Simulation summary

Substitutional Fe on the Ni site (FeNi) in CuAl2-type Ta₂Ni (1 of 8 replaced) was studied in PET-OMat-S (machine-learned potential), where its energy of substitution equals 0.3 eV.
Within LDA, the (10-10) surface of Sc3GaO in P63/mmc (21.0 Å film) is found to have a D(E) averaged from about 0.2 eV below to about 0.2 eV above EF of 1.051 states/eV per atom.
Within r2SCAN+SOC, the Bi2 Cu1 O4 (100) surface in I4/mmm, No. 139 (9.8 Å thin film) is found to have a D(E) averaged from about 0.2 eV below to about 0.2 eV above EF of 0.158 states/eV per atom.
Within r²SCAN, Hf1 W2 in P6₃/mmc, No. 194 is found to have a D(E) averaged from about 0.4 eV below to about 0.4 eV above EF of 0.465 states/eV per atom.
A neutral O monovacancy (VO) (site 1 of 8) in Cd1 Mg1 O8 Zn6 in Pm, No. 6 (32-atom simulation cell) was studied in LDA, where its calculated max. energy gap near EF equals 1.192 eV and its calculated E_gap (HOMO-LUMO) equals 1.192 eV.
Fe2 La1 Si1 in R3m, No. 160 was studied in PET-OMat-S (machine-learned potential) (remark: without LO-TO splitting), where its highest phonon wavenumber at q = 0 (without LO–TO splitting) equals 360 cm⁻¹.
The (100) surface of LaBiTe in Pnma (16.0 Å film) was studied in PBEsol, where its surface energy equals 1.0 J/m^2.
Within HISS, the Ba2 Cd1 (110) surface in I4/mmm, No. 139 (8.9 Å thin film) is found to have a calculated bandgap of 0.0 eV.
Within DD-RSH-CAM, substitutional Zn on the Al site (ZnAl) in Ag1 Al1 S1 Se1 in I2₁2₁2₁, No. 24 (1 of 8 replaced) (remark: doubtful) is found to have a net spin magnetization integrated over the cell of 0.500 μ_B and a highest spin magnetic moment among all atomic sites of 0.137 μ_B.
the Al1 C1 O1 Y1 (112̄0) surface in R3̄m, No. 166 (5.2 Å thin film) was studied in r²SCAN, where its surface energy equals 2.0 J/m^2.
Within PBEsol, the Co2 Sc3 Zr2 (001) surface in C2/m, No. 12 (14.9 Å thin film) is found to have an E_vac − EF of 2.8 eV.
Se substituting for As in TaNb5AsP5 in P1 (1 in 4) was studied in r²SCAN, where its energy of substitution equals -0.2 eV.